Computed values

tetragonal Na3TaSe4 (No. 114) was studied in the study of doping limits (r2SCAN+rVV10, against HSE06's band edges), where its upper limit of the Fermi level under n-type doping, measured down from the CBM equals 0.50 eV.

Within r²SCAN, hexagonal KTi3Mo10S26 (No. 176) (remark: the magnetic order is undecided) is found to have a net magnetization of 0.00 Bohr magnetons per atom.

Within DD-r2SCANH with spin-orbit coupling, triclinic MgHfGe3O9 (No. 2) is found to have a calculated electronic band gap of 5.70 eV.

Within r²SCAN, cubic FeIr2Be (No. 225) is found to have a B0 of 267 GPa.

Within r²SCAN, orthorhombic Ti13Ge2O30 (No. 47) is found to have an atomic volume of 11.0 A^3/atom.

The (001) surface of CsCu3O4 (Cmmm) was studied in r²SCAN, where its E_vac − EF equals 2.71 eV.

the orthorhombic Rb6Li2Cu4Te3S3 (104) surface (No. 38) was studied in r²SCAN (remark: perhaps lowered by a distortion), where its γ_surf equals 0.24 J/m².

Within r²SCAN, monoclinic Pd3Cu (No. 10) is found to have a calculated electronic band gap of 0.00 eV.

Within r²SCAN, the rhombohedral Ir3Te2Se6 (10-11) surface (No. 148) is found to have a r²SCAN adsorption energy E_ads of molecularly adsorbed CH4 of -0.15 eV.

the hexagonal Ti3Si (10-10) surface (No. 194) was studied in r²SCAN, where its γ_surf equals 2.04 J/m².

Within r2SCAN+rVV10, monoclinic CsPa3O2N4 (No. 14) is found to have a mass per unit volume of 9.57 g/cm^3, a ΔE vs. competing phases of 19 meV/atom and a cohesive energy Ec of 7.00 eV per atom.

Mg2Cd15Al2Si6O32 (P-1) was studied in r²SCAN, where its atomic volume equals 13.0 A^3/atom.

Within PBEsol, tetragonal Ta4W18SbP (No. 99) is found to have an atomic volume of 16.1 A^3/atom.

Within r²SCAN, Ni3CuZn4 (Pmm2) is found to have a B0 of 160 GPa.

Mg2HfZrO6 (R3) was studied in G0W0@r2SCAN (with r2SCAN's spin-orbit coupling added), where its calculated minimum direct band gap (G0W0+SOC) equals 7.53 eV and its calculated difference between the direct and fundamental band gaps (G0W0+SOC) equals 0.07 eV.

rhombohedral dysprosium borate (DyBO3) (No. 167) was studied in HSE06 (remark: 4f levels left out), where its calculated minimum direct band gap equals 7.09 eV.